formula  space group  case  functional  remark  result
TiTaN2  I41/amd, tetragonal  interstitial Rh, ordered phase of the alloy  RPBE on r2SCAN geometries  not checked against measurements  Rh defect formation energy (reference: elemental bulk Rh) 7.35 eV
pristine GaAs(110)  -  band of the symmetric C-H stretch of CH3 bonded to Si (3 modes per cell) at the reacting site after the step SiMe3(NMe2) → SiMe3* + NMe2*, computational cell 1.4 nm² in area  r2SCAN+rVV10  not checked against measurements; the product may have lower forms  infrared intensity per cell for polarization perpendicular to the surface 3.4 km/mol
O interstitial near the amorphous Al2O3/amorphous InGaZnO4 interface  -  in a-InGaZnO4, 6.0 Å from interface 2, bonded to 2 O when q = +2 and to 1 Ga + 3 In + 1 Zn when q = -2  HISS  one site in one model; a metastable level in HSE06; the defect moves or rebonds away from this site; not converged with the cell's size; the same calculation in HSE06 missed its lab check  thermodynamic charge-state transition energy (+1/0) measured from the valence band top of amorphous InGaZnO4 1.46 eV
uncoated rutile-phase SnO2(110)  -  ordered monolayer of the amine C8H19N (R-NH2 → RNH2*, R = octyl), grafting density 2.33 molecules/nm², 1 per simulation cell  r2SCAN+rVV10 on rev-vdW-DF2 geometries  not checked against measurements; sensitive to the slab's thickness  reaction energy per molecule relative to the uncoated surface and gas-phase molecules (negative = favorable) -2.76 eV
uncoated rutile-phase GeO2(110)  -  ordered monolayer of the thiol C18H38S (R-SH → RS* + H*, R = octadecyl, H* on a surface anion), grafting density 2.8 molecules/nm², 1 per simulation cell  rev-vdW-DF2  sensitive to the slab's thickness  number of tail bonds in the gauche conformation 0 per cell; average number of bonds formed with the substrate 1 per molecule; S_ads–Ge_surf bond distance 2.31 Å
α-cristobalite SiO2(101) surface with 4.9 single silanol groups per nm²  -  band of the Si-O stretch of O bonded to Hf and Si (mixed with the Hf-O stretch of O bonded to Hf and Si; one mode per cell) at the reacting site before the step O-HfCl3* + H → O-HfCl2* + HCl (earlier: HfCl4 binds at O-H and loses Cl as HCl), computational cell 1.6 nm² in area  PBEsol  not checked against measurements; rough, from few k-points  total in-plane IR intensity per cell (both components added) 300 km/mol
H-terminated Si(111) with one H per top-layer Si atom  -  etch step Cl2(g) → Cl (on a further Si) + Cl (on a further Si), with the surface's Si-Si and Si-Si parted, and Si-H formed (the first reaction of Cl2 near the Si-Si back bond of (*Si)SiCl3; once the site has reacted with 2 HCl), periodic surface cell, 1.15 nm² in area  transition-state theory on HSE06-D3(BJ)//r2SCAN+rVV10  r2SCAN+rVV10 missed its lab check on barriers; another bond may react more easily; its electronic state is in doubt  log10 r (r in s⁻¹ per free site) from the gas phase at 1 Torr, 25 °C -10.1; log10 r (r in s⁻¹ per free site) from the gas phase at 1 Torr, 250 °C -4.4; log10 r (r in s⁻¹ per free site) from the gas phase at 1 Torr, 600 °C -1.1; log10(k/s⁻¹) from the adsorbed state at 25 °C -5.1; log10(k/s⁻¹) from the adsorbed state at 250 °C 2.4; log10(k/s⁻¹) from the adsorbed state at 600 °C 6.4
Si2Cl6* → SiCl2SiCl3* + Cl* on Si-terminated C54-TiSi2(111) with preadsorbed CH3 at 8.8 nm⁻²  -  slab area 1.36 × 10⁻¹⁴ cm² per cell  r2SCAN+rVV10//rev-vdW-DF2  the same calculation in rev-vdW-DF2 missed its lab check on clean surfaces' barriers; the surface itself rearranges; may include a further rebuilding of the surface; the barrier may be too low, as DFT didn't follow the whole path  activation energy from the adsorbed reactant 1.70 eV; saddle-point energy with respect to the gaseous reactant 1.25 eV